Relaxed structures from a DFT study of W substituting for Ru at the Σ5 (210)[001] symmetric tilt grain boundary in CsCl-type RuAl

They can include metastable forms and reference structures, such as a clean host or a free molecule. Learned potentials proposed many of the starting structures, and made any amorphous part.

A periodic cell (102 Al, 101 Ru and 1 W atoms), relaxed in r2SCAN with the first 36 atoms held:
204
Lattice="8.9491 0 0 0 13.3405 0 0 0 23.1187" pbc="T T T"
Al 1.492 8.792 0.239
Al 4.475 8.792 0.239
Al 7.458 8.792 0.239
Ru 0 10.866 0.193
Ru 2.983 10.866 0.193
Ru 5.966 10.866 0.193
Al 1.492 2.019 0.323
Al 4.475 2.019 0.323
Al 7.458 2.019 0.323
Ru 0 4.009 0.529
Ru 2.983 4.009 0.529
Ru 5.966 4.009 0.529
Al 1.492 5.805 1.626
Al 4.475 5.805 1.626
Al 7.458 5.805 1.626
Al 1.492 12.457 1.63
Al 4.475 12.457 1.63
Al 7.458 12.457 1.63
Ru 0 7.885 1.984
Ru 2.983 7.885 1.984
Ru 5.966 7.885 1.984
Al 1.492 3.628 21.249
Al 4.475 3.628 21.249
Al 7.458 3.628 21.249
Ru 0 8.159 21.508
Ru 2.983 8.159 21.508
Ru 5.966 8.159 21.508
Ru 0 1.497 21.608
Ru 2.983 1.497 21.608
Ru 5.966 1.497 21.608
Al 1.492 12.789 22.153
Al 4.475 12.789 22.153
Al 7.458 12.789 22.153
Ru 1.492 6.187 22.344
Ru 4.475 6.187 22.344
Ru 7.458 6.187 22.344
Ru 0 1.165 2.048
Ru 2.983 1.166 2.049
Ru 5.966 1.166 2.049
Al 1.492 3.219 2.71
Al 4.475 3.219 2.71
Al 7.458 3.219 2.71
Al 1.491 9.86 2.737
Al 4.475 9.861 2.735
Al 7.458 9.86 2.737
Ru 0 5.166 3.462
Ru 2.983 5.166 3.463
Ru 5.967 5.166 3.463
Ru 0 11.796 3.461
Ru 2.983 11.796 3.46
Ru 5.967 11.796 3.46
Al 1.492 0.494 4.088
Al 4.475 0.494 4.088
Al 7.458 0.494 4.089
Al 1.492 7.202 4.055
Al 4.475 7.201 4.054
Al 7.458 7.202 4.055
Ru 0 2.489 4.7
Ru 2.983 2.49 4.7
Ru 5.966 2.49 4.7
Ru 0.001 9.169 4.721
Ru 2.984 9.169 4.72
Ru 5.966 9.169 4.72
Al 1.492 4.459 5.444
Al 4.475 4.459 5.444
Al 7.458 4.459 5.444
Al 1.492 11.107 5.516
Al 4.475 11.108 5.516
Al 7.458 11.107 5.517
Ru 0 6.506 6.045
Ru 2.985 6.505 6.046
Ru 5.964 6.505 6.046
Ru 0.001 13.133 6.067
Ru 2.985 13.133 6.067
Ru 5.966 13.133 6.067
Al 1.492 1.818 6.692
Al 4.475 1.818 6.691
Al 7.458 1.818 6.692
Al 1.495 8.492 6.697
Al 4.475 8.493 6.7
Al 7.455 8.492 6.698
Ru 0 3.795 7.428
Ru 2.984 3.795 7.43
Ru 5.965 3.795 7.43
Ru 0 10.394 7.547
Ru 2.983 10.396 7.543
Ru 5.966 10.396 7.544
Al 1.495 5.821 7.955
Al 4.475 5.821 7.963
Al 7.454 5.821 7.955
Al 1.496 12.483 8.021
Al 4.475 12.48 8.025
Al 7.454 12.483 8.021
Ru 0.001 1.163 8.714
Ru 2.986 1.165 8.715
Ru 5.965 1.165 8.714
Ru 0 7.783 8.79
Ru 2.986 7.784 8.805
Ru 5.963 7.783 8.805
Al 1.492 3.078 9.447
Al 4.475 3.08 9.448
Al 7.458 3.078 9.447
Al 1.492 9.704 9.682
Al 4.475 9.707 9.676
Al 7.458 9.704 9.682
Ru 0.001 5.176 9.93
Ru 2.978 5.176 9.94
Ru 5.973 5.176 9.94
Ru 0.001 11.84 10.019
Ru 2.982 11.839 10.032
Ru 5.968 11.839 10.032
Al 1.496 0.549 10.58
Al 4.475 0.545 10.586
Al 7.454 0.549 10.58
Ru 1.478 7.142 10.775
Ru 4.473 7.134 10.793
Ru 7.471 7.142 10.775
Ru 0 2.456 11.726
Ru 2.978 2.476 11.738
Ru 5.971 2.475 11.738
Al 1.477 4.543 11.79
Al 4.475 4.535 11.777
Al 7.473 4.543 11.79
Al 1.48 11.345 11.856
Al 4.475 11.322 11.86
Al 7.47 11.345 11.856
Ru 0 9.343 12.137
Ru 2.981 9.346 12.073
Ru 5.968 9.346 12.073
Al 1.48 0.885 13.179
Al 4.474 0.913 13.177
Al 7.469 0.885 13.179
Al 1.487 7.536 13.159
Al 7.463 7.535 13.159
Al 4.475 7.552 13.188
Ru 0 5.492 13.548
Ru 2.99 5.454 13.518
Ru 5.96 5.453 13.519
Ru 0 12.156 13.626
Ru 2.993 12.204 13.573
Ru 5.957 12.205 13.572
Al 1.607 10.184 14.186
Al 7.342 10.185 14.186
Al 1.491 3.474 14.294
Al 4.475 3.473 14.28
Al 7.459 3.474 14.294
Al 4.475 10.128 14.269
Ru 0 1.536 15.019
Ru 2.978 1.539 15.015
Ru 5.971 1.539 15.014
Ru 2.929 8.166 15.014
Ru 6.021 8.166 15.014
W 0 8.268 15.292
Al 1.59 6.025 15.582
Al 7.36 6.025 15.582
Al 4.475 6.132 15.616
Al 1.49 12.837 15.642
Al 7.459 12.837 15.642
Al 4.475 12.863 15.644
Ru 0 10.621 16.16
Ru 3.007 4.133 16.289
Ru 5.944 4.133 16.29
Ru 0.001 4.18 16.281
Ru 2.989 10.873 16.259
Ru 5.96 10.873 16.259
Al 4.475 8.877 17.002
Al 1.482 2.221 17.078
Al 4.475 2.193 17.091
Al 7.467 2.22 17.078
Al 1.7 8.942 17.167
Al 7.25 8.942 17.167
Ru 0 6.956 17.388
Ru 0 0.171 17.622
Ru 2.97 0.202 17.634
Ru 5.979 0.203 17.635
Ru 2.982 6.815 17.62
Ru 5.968 6.815 17.621
Al 1.488 4.844 18.252
Al 4.475 4.83 18.274
Al 7.462 4.843 18.252
Al 1.497 11.517 18.267
Al 4.475 11.548 18.255
Al 7.452 11.517 18.266
Ru 0.001 9.536 18.975
Ru 0.001 2.95 19.109
Ru 2.978 2.936 19.113
Ru 5.971 2.936 19.113
Ru 3.038 9.559 19.07
Ru 5.912 9.559 19.07
Al 1.481 7.513 19.525
Al 4.475 7.481 19.536
Al 7.469 7.513 19.526
Al 1.486 0.856 19.595
Al 4.475 0.856 19.592
Al 7.463 0.856 19.595
Ru 0 12.17 20.284
Ru 2.982 12.177 20.291
Ru 5.968 12.177 20.291
Ru 2.973 5.545 20.367
Ru 5.977 5.545 20.367
Ru 0.001 5.556 20.352
Al 1.478 10.257 21.022
Al 7.472 10.257 21.022
Al 4.475 10.285 21.097

A slab (102 Al, 101 Ru and 1 W atoms), relaxed in r2SCAN with the first 36 atoms held:
204
Lattice="8.9491 0 0 0 13.3405 0 0 0 34.93" pbc="T T F"
Al 1.495 3.651 14.6
Al 4.478 3.651 14.6
Al 7.461 3.651 14.6
Ru 0.003 8.196 14.879
Ru 2.986 8.196 14.879
Ru 5.969 8.196 14.879
Ru 0.003 1.522 14.97
Ru 2.986 1.522 14.97
Ru 5.969 1.522 14.97
Al 1.495 12.817 15.51
Al 4.478 12.817 15.51
Al 7.461 12.817 15.51
Ru 1.495 6.225 15.707
Ru 4.478 6.225 15.707
Ru 7.461 6.225 15.707
Ru 0.003 10.901 16.637
Ru 2.986 10.901 16.637
Ru 5.969 10.901 16.637
Al 1.495 8.833 16.731
Al 4.478 8.833 16.731
Al 7.461 8.833 16.731
Al 1.495 2.046 16.805
Al 4.478 2.046 16.805
Al 7.461 2.046 16.805
Ru 0.003 4.036 16.999
Ru 2.986 4.036 16.999
Ru 5.969 4.036 16.999
Al 1.495 5.83 18.106
Al 4.478 5.83 18.106
Al 7.461 5.83 18.106
Al 1.495 12.474 18.094
Al 4.478 12.474 18.094
Al 7.461 12.474 18.094
Ru 0.003 7.904 18.471
Ru 2.986 7.904 18.471
Ru 5.969 7.904 18.471
Al 1.494 0.7 6.54
Al 4.478 0.7 6.54
Al 7.461 0.7 6.54
Al 1.495 7.336 6.501
Al 4.478 7.336 6.501
Al 7.461 7.336 6.501
Ru 0.003 5.449 7.019
Ru 2.986 5.449 7.019
Ru 5.969 5.449 7.019
Ru 0.003 12.149 7.021
Ru 2.986 12.149 7.021
Ru 5.969 12.149 7.021
Al 1.495 3.527 7.737
Al 4.478 3.527 7.737
Al 7.461 3.527 7.737
Al 1.495 10.204 7.706
Al 4.478 10.204 7.706
Al 7.461 10.204 7.706
Ru 0.003 1.567 8.327
Ru 2.986 1.567 8.327
Ru 5.969 1.567 8.327
Ru 0.003 8.225 8.272
Ru 2.986 8.225 8.272
Ru 5.969 8.225 8.272
Al 1.495 6.178 9.002
Al 4.478 6.178 9.001
Al 7.461 6.178 9.001
Al 1.495 12.86 9.025
Al 4.478 12.86 9.025
Al 7.461 12.86 9.025
Ru 0.003 4.186 9.703
Ru 2.986 4.186 9.703
Ru 5.969 4.186 9.703
Ru 0.003 10.868 9.674
Ru 2.986 10.868 9.674
Ru 5.969 10.868 9.674
Al 1.495 8.878 10.322
Al 4.478 8.878 10.322
Al 7.461 8.878 10.322
Al 1.495 2.233 10.421
Al 4.478 2.233 10.421
Al 7.461 2.233 10.421
Ru 0.004 0.225 11
Ru 2.986 0.225 11
Ru 5.97 0.225 11
Ru 0.004 6.863 10.974
Ru 2.987 6.863 10.974
Ru 5.97 6.862 10.974
Al 1.495 4.878 11.65
Al 4.478 4.878 11.65
Al 7.461 4.878 11.65
Al 1.495 11.549 11.64
Al 4.478 11.549 11.64
Al 7.461 11.549 11.64
Ru 0.003 9.561 12.336
Ru 2.987 9.561 12.336
Ru 5.97 9.561 12.336
Ru 0.004 2.963 12.469
Ru 2.987 2.963 12.469
Ru 5.97 2.963 12.469
Al 1.495 7.555 12.891
Al 4.478 7.555 12.891
Al 7.461 7.555 12.891
Al 1.495 0.892 12.957
Al 4.478 0.892 12.957
Al 7.461 0.892 12.957
Ru 0.003 12.207 13.645
Ru 2.986 12.207 13.645
Ru 5.969 12.207 13.644
Ru 0.004 5.592 13.729
Ru 2.986 5.592 13.729
Ru 5.97 5.592 13.73
Al 1.495 10.282 14.361
Al 4.478 10.282 14.361
Al 7.461 10.282 14.361
Ru 0.003 1.189 18.534
Ru 2.986 1.189 18.534
Ru 5.969 1.188 18.533
Al 1.495 3.239 19.199
Al 4.479 3.239 19.2
Al 7.46 3.239 19.2
Al 1.495 9.867 19.245
Al 4.477 9.866 19.247
Al 7.462 9.866 19.247
Ru 0.003 5.188 19.944
Ru 2.987 5.188 19.944
Ru 5.97 5.191 19.948
Ru 0.004 11.816 19.917
Ru 2.986 11.816 19.917
Ru 5.97 11.816 19.918
Al 1.495 0.507 20.575
Al 4.478 0.507 20.575
Al 7.461 0.507 20.575
Al 1.495 7.206 20.562
Al 4.478 7.207 20.567
Al 7.461 7.207 20.566
Ru 0.003 2.507 21.193
Ru 2.986 2.507 21.193
Ru 5.97 2.507 21.194
Ru 0.007 9.171 21.219
Ru 2.983 9.171 21.219
Ru 5.97 9.171 21.216
Al 1.495 4.486 21.919
Al 4.476 4.488 21.923
Al 7.463 4.488 21.923
Al 1.495 11.146 21.943
Al 4.476 11.145 21.942
Al 7.463 11.145 21.942
Ru 0.008 6.512 22.578
Ru 2.982 6.512 22.578
Ru 5.97 6.515 22.589
Ru 0.003 13.15 22.561
Ru 5.969 13.149 22.564
Ru 2.987 13.15 22.561
Al 1.495 1.827 23.188
Al 4.474 1.829 23.187
Al 7.465 1.829 23.187
Al 1.495 8.5 23.22
Al 4.472 8.505 23.196
Al 7.467 8.505 23.196
Ru 0.011 3.822 23.902
Ru 2.979 3.822 23.902
Ru 5.969 3.823 23.899
Ru 5.97 10.45 23.934
Ru 0.005 10.459 23.941
Ru 2.986 10.459 23.941
Al 1.495 5.815 24.527
Al 4.462 5.817 24.52
Al 7.477 5.817 24.52
Al 1.495 12.464 24.565
Al 4.476 12.467 24.566
Al 7.464 12.467 24.566
Ru 0.011 1.115 25.177
Ru 2.98 1.115 25.177
Ru 5.97 1.124 25.166
Ru 3.007 7.8 25.327
Ru 5.97 7.802 25.325
Ru 8.933 7.8 25.327
Al 4.45 3.062 25.838
Al 7.49 3.062 25.838
Al 1.496 3.077 25.864
Al 1.496 9.852 25.922
Al 4.478 9.866 25.918
Al 7.463 9.866 25.918
Ru 5.97 5.061 26.474
Ru 0.012 5.154 26.577
Ru 2.978 5.154 26.577
Ru 5.971 11.894 26.64
Ru 0.015 11.888 26.668
Ru 2.977 11.888 26.668
Al 4.487 0.538 27.166
Al 7.455 0.538 27.166
Al 1.496 0.555 27.195
W 1.496 7.161 27.231
Ru 4.621 7.08 27.316
Ru 7.319 7.08 27.317
Ru 5.97 2.519 27.839
Ru 3.013 2.495 27.87
Ru 8.928 2.496 27.87
Ru 3.034 9.065 27.898
Ru 8.907 9.065 27.898
Ru 5.971 9.17 27.905
Al 1.496 4.328 28.435
Al 4.495 4.436 28.402
Al 7.445 4.436 28.402
Al 1.496 10.978 28.43
Al 4.479 11.072 28.436
Al 7.463 11.072 28.436

A slab (102 Al and 102 Ru atoms, net moment 2.1 μB), relaxed in r2SCAN with the first 36 atoms held:
204
Lattice="8.9491 0 0 0 13.3405 0 0 0 34.93" pbc="T T F"
Al 1.495 3.651 14.6
Al 4.478 3.651 14.6
Al 7.461 3.651 14.6
Ru 0.003 8.196 14.879
Ru 2.986 8.196 14.879
Ru 5.969 8.196 14.879
Ru 0.003 1.522 14.97
Ru 2.986 1.522 14.97
Ru 5.969 1.522 14.97
Al 1.495 12.817 15.51
Al 4.478 12.817 15.51
Al 7.461 12.817 15.51
Ru 1.495 6.225 15.707
Ru 4.478 6.225 15.707
Ru 7.461 6.225 15.707
Ru 0.003 10.901 16.637
Ru 2.986 10.901 16.637
Ru 5.969 10.901 16.637
Al 1.495 8.833 16.731
Al 4.478 8.833 16.731
Al 7.461 8.833 16.731
Al 1.495 2.046 16.805
Al 4.478 2.046 16.805
Al 7.461 2.046 16.805
Ru 0.003 4.036 16.999
Ru 2.986 4.036 16.999
Ru 5.969 4.036 16.999
Al 1.495 5.83 18.106
Al 4.478 5.83 18.106
Al 7.461 5.83 18.106
Al 1.495 12.474 18.094
Al 4.478 12.474 18.094
Al 7.461 12.474 18.094
Ru 0.003 7.904 18.471
Ru 2.986 7.904 18.471
Ru 5.969 7.904 18.471
Al 1.494 0.699 6.54
Al 4.478 0.699 6.54
Al 7.461 0.699 6.54
Al 1.495 7.336 6.501
Al 4.478 7.336 6.501
Al 7.461 7.336 6.501
Ru 0.003 5.449 7.019
Ru 2.986 5.449 7.019
Ru 5.969 5.449 7.019
Ru 0.003 12.149 7.021
Ru 2.986 12.149 7.021
Ru 5.969 12.149 7.021
Al 1.495 3.527 7.737
Al 4.478 3.527 7.737
Al 7.461 3.527 7.737
Al 1.495 10.203 7.707
Al 4.478 10.203 7.707
Al 7.461 10.204 7.707
Ru 0.003 1.567 8.327
Ru 2.986 1.567 8.327
Ru 5.969 1.567 8.327
Ru 0.003 8.225 8.272
Ru 2.986 8.225 8.272
Ru 5.969 8.225 8.272
Al 1.495 6.177 9.002
Al 4.478 6.177 9.002
Al 7.461 6.177 9.002
Al 1.495 12.86 9.025
Al 4.478 12.86 9.025
Al 7.461 12.86 9.025
Ru 0.003 4.186 9.704
Ru 2.986 4.186 9.704
Ru 5.969 4.186 9.704
Ru 0.003 10.868 9.675
Ru 2.986 10.868 9.675
Ru 5.969 10.868 9.675
Al 1.495 8.878 10.322
Al 4.478 8.878 10.322
Al 7.461 8.878 10.322
Al 1.495 2.233 10.421
Al 4.478 2.233 10.421
Al 7.461 2.233 10.421
Ru 0.004 0.225 11
Ru 2.986 0.225 11
Ru 5.97 0.225 11
Ru 0.004 6.862 10.974
Ru 2.987 6.862 10.974
Ru 5.97 6.862 10.974
Al 1.495 4.878 11.65
Al 4.478 4.878 11.65
Al 7.461 4.878 11.65
Al 1.495 11.549 11.64
Al 4.478 11.549 11.64
Al 7.461 11.549 11.64
Ru 0.004 9.561 12.336
Ru 2.986 9.561 12.336
Ru 5.97 9.561 12.336
Ru 0.004 2.963 12.469
Ru 2.987 2.963 12.469
Ru 5.97 2.963 12.469
Al 1.495 7.555 12.891
Al 4.478 7.555 12.891
Al 7.461 7.555 12.891
Al 1.495 0.892 12.957
Al 4.478 0.892 12.957
Al 7.461 0.892 12.957
Ru 0.003 12.207 13.645
Ru 2.986 12.207 13.645
Ru 5.969 12.207 13.645
Ru 0.004 5.592 13.73
Ru 2.986 5.592 13.73
Ru 5.97 5.592 13.73
Al 1.495 10.282 14.361
Al 4.478 10.282 14.361
Al 7.461 10.282 14.361
Ru 0.003 1.187 18.533
Ru 2.986 1.187 18.533
Ru 5.969 1.187 18.533
Al 1.495 3.24 19.198
Al 4.478 3.24 19.198
Al 7.46 3.24 19.198
Al 1.495 9.864 19.252
Al 4.477 9.863 19.255
Al 7.462 9.863 19.255
Ru 0.004 5.19 19.943
Ru 2.987 5.19 19.943
Ru 5.97 5.191 19.944
Ru 0.004 11.814 19.918
Ru 2.987 11.814 19.918
Ru 5.97 11.814 19.919
Al 1.495 0.504 20.578
Al 4.478 0.504 20.577
Al 7.461 0.504 20.577
Al 1.495 7.21 20.562
Al 4.478 7.21 20.563
Al 7.461 7.21 20.563
Ru 0.003 2.506 21.188
Ru 2.987 2.506 21.188
Ru 5.969 2.506 21.189
Ru 0.007 9.169 21.23
Ru 2.983 9.169 21.23
Ru 5.97 9.169 21.229
Al 1.495 4.487 21.913
Al 4.477 4.488 21.914
Al 7.462 4.488 21.914
Al 1.495 11.146 21.946
Al 4.477 11.144 21.945
Al 7.462 11.144 21.945
Ru 0.006 6.516 22.574
Ru 2.984 6.516 22.574
Ru 5.97 6.517 22.578
Ru 0.003 13.148 22.566
Ru 2.987 13.148 22.566
Ru 5.969 13.148 22.566
Al 1.495 1.827 23.181
Al 4.476 1.827 23.182
Al 7.463 1.827 23.182
Al 1.495 8.493 23.24
Al 4.471 8.498 23.221
Al 7.469 8.498 23.221
Ru 0.007 3.822 23.886
Ru 2.983 3.822 23.886
Ru 5.969 3.821 23.885
Ru 0.004 10.454 23.943
Ru 2.987 10.454 23.943
Ru 5.97 10.451 23.94
Al 1.495 5.836 24.515
Al 4.471 5.828 24.504
Al 7.469 5.828 24.504
Al 1.495 12.462 24.568
Al 4.479 12.466 24.57
Al 7.461 12.466 24.57
Ru 0.009 1.119 25.172
Ru 2.982 1.119 25.171
Ru 5.97 1.123 25.17
Ru 5.97 7.8 25.348
Ru 3.002 7.794 25.38
Ru 8.938 7.794 25.38
Al 1.496 3.079 25.839
Al 4.462 3.063 25.828
Al 7.478 3.063 25.828
Al 1.496 9.855 25.925
Al 4.48 9.875 25.922
Al 7.461 9.875 25.922
Ru 2.993 5.13 26.491
Ru 5.97 5.084 26.456
Ru 8.947 5.13 26.491
Ru 0.01 11.906 26.663
Ru 2.983 11.906 26.663
Ru 5.971 11.912 26.661
Al 1.496 0.571 27.189
Al 4.475 0.568 27.18
Al 7.466 0.569 27.18
Ru 1.496 7.087 27.339
Ru 4.571 7.079 27.325
Ru 7.369 7.079 27.325
Ru 5.97 2.549 27.839
Ru 0.004 2.548 27.857
Ru 2.988 2.548 27.857
Ru 3.011 9.1 27.882
Ru 5.971 9.15 27.902
Ru 8.931 9.1 27.882
Al 1.496 4.481 28.383
Al 4.486 4.479 28.376
Al 7.455 4.479 28.376
Al 1.496 11.018 28.421
Al 4.471 11.062 28.43
Al 7.471 11.063 28.43
